Calculated properties

crystal, symmetry, functional, result
SrCuNb₂O₆F, No. 119, HSE06 + spin-orbit coupling, Seebeck coefficient at zero doping and 600 K with 1/τ(E) ∝ DOS(E) -1123 uV/K
RbAuI2Cl2, P21/c, r²SCAN+rVV10, principal component of the electric field gradient at the gold site 9.56 ×10²¹ V/m²; gold electric field gradient (EFG) asymmetry parameter 0.62